Computed values

formula & space group & method & atomic volume [Å3/atom] \\
\hline
K2Mn3AlGe4 & P4/nmm & DFT (r2SCAN) & 21.1 \\